Task: estimate the PBEsol result for CaCdZn2O4 in No. 156.
Answer: hole conductivity effective mass (directional harmonic mean) 1.604 m_0

Q: What does PBEsol give for KInCl3 in No. 148?
A: The hole conductivity effective mass (directional harmonic mean) is 1.375 m_0, the G_VRH is 5.75 GPa, the aggregate Young's modulus Y (VRH) is 15.68 GPa, the c11 is 32.42 GPa and the c12 is 18.79 GPa.

Task: estimate the PBEsol result for Li4CdP2 in R-3m.
Answer: hole conductivity effective mass (directional harmonic mean) 0.625 m_0

Q: What does MGGAC give for rhombohedral LaAlO3 in No. 167 (+1.2% shear strain between [1-100] and [11-20]) (remark: doubtful)?
A: The hole conductivity effective mass (directional harmonic mean) is 1.544 m_0.

Task: estimate the mBEEF result for Fr3RbBrCl3 in Amm2 (remark: doubtful).
Answer: hole conductivity effective mass (directional harmonic mean) 2.108 m_0

Task: estimate the r2SCAN result for CuPN2 in I-42d.
Answer: hole conductivity effective mass (directional harmonic mean) 2.051 m_0

Task: estimate the PBEsol result for Ca4NiO6 in No. 167 (remark: doubtful).
Answer: hole conductivity effective mass (directional harmonic mean) 2.817 m_0

Task: estimate the r2SCAN+rVV10 result for C14H24Si2 in No. 12 (at 2 GPa) (remark: doubtful).
Answer: hole conductivity effective mass (directional harmonic mean) 2.097 m_0

Task: estimate the PBEsol result for Ba2SrCaSe3S in No. 1.
Answer: hole conductivity effective mass (directional harmonic mean) 0.463 m_0 and ΔE vs. Pm order 2.436 meV per atom

Task: estimate the rev-vdW-DF2 result for FeTeCl7 in P1 (at 4 GPa) (remark: doubtful).
Answer: hole conductivity effective mass (directional harmonic mean) 2.594 m_0

Q: What does rev-vdW-DF2 give for ordered In0.625Ga0.375Se in No. 156 (remark: doubtful: the gap is so narrow that the bands may be inverted)?
A: The hole conductivity effective mass (directional harmonic mean) is 0.111 m_0.

Q: What does PBEsol give for Li2CN2 in No. 139?
A: The hole conductivity effective mass (directional harmonic mean) is 1.107 m_0.

Q: What does vdW-DF-C09 give for KNaTa2O6 in Amm2 (remark: doubtful)?
A: The hole conductivity effective mass (directional harmonic mean) is 1.483 m_0.

Q: What does r2SCAN give for InIrF6 in No. 148 (remark: doubtful)?
A: The hole conductivity effective mass (directional harmonic mean) is 7.917 m_0.

Q: What does PBEsol give for Cu2InGaS4 in No. 121 (at 3 GPa)?
A: The hole conductivity effective mass (directional harmonic mean) is 0.240 m_0.

Q: What does PBEsol give for Na2GaBO4 in No. 82?
A: The hole conductivity effective mass (directional harmonic mean) is 2.686 m_0, the G_VRH is 48.88 GPa, the aggregate Young's modulus Y (VRH) is 126.5 GPa, the c11 is 214.7 GPa and the c12 is 47.86 GPa.

Task: estimate the EV93 result for Zn4SeSTe2 in Ama2.
Answer: hole conductivity effective mass (directional harmonic mean) 0.316 m_0

Task: estimate the r2SCAN result for NaCaLuH6 in No. 174 (+1.6% biaxial strain in the (11-20) plane) (remark: doubtful).
Answer: hole conductivity effective mass (directional harmonic mean) 1.311 m_0

Task: estimate the PBEsol result for YSc2Ga2N5 in No. 160 (on the lattice of YSc2In2N5).
Answer: hole conductivity effective mass (directional harmonic mean) 0.599 m_0

Q: What does PBEsol give for NaAg2ScCl6 in R3 (remark: doubtful)?
A: The hole conductivity effective mass (directional harmonic mean) is 2.166 m_0.

Task: estimate the r2SCAN result for Pb5S2SeTe2 in No. 107.
Answer: hole conductivity effective mass (directional harmonic mean) 0.245 m_0 and median energy of optical transitions 2.804 eV

Task: estimate the r2SCAN+D3(BJ) result for cyclohexasulfur (S) (at 1 GPa).
Answer: hole conductivity effective mass (directional harmonic mean) 2.124 m_0

Q: What does r2SCAN give for LiVTe2 in P63/mmc?
A: The hole conductivity effective mass (directional harmonic mean) is 1.456 m_0, the G_VRH is 34.02 GPa, the aggregate Young's modulus Y (VRH) is 83.55 GPa, the c11 is 108.2 GPa and the c12 is 30.44 GPa.

Q: What does PBEsol give for CaMg5As4 in No. 164?
A: The hole conductivity effective mass (directional harmonic mean) is 0.200 m_0, the G_VRH is 30.88 GPa, the aggregate Young's modulus Y (VRH) is 78.06 GPa, the c11 is 102.5 GPa and the c12 is 44.13 GPa.